At the r2SCAN level, heavily Cd-doped InAlP2 (P-4m2) with 6.25% substitution on the Al sublattice (6.8×10²⁰ cm⁻³) (long-range-ordered alloy, regularly spaced neutral dopants, constrained to the pristine r2SCAN cell, no SO coupling) (remark: not checked against measurements) shows an EC at 0.21 of ΓZ minus E_CBM (undoped host) of 0.133 eV, a doping-induced change in the energy of the electron valley at 0.21 along the Γ→Z line above the conduction band edge of -0.016 eV, an undoped-host energy of the conduction-band valley at R measured from the conduction band minimum of 0.264 eV and a change in the R-point conduction valley energy measured from the band edge due to doping of -0.029 eV.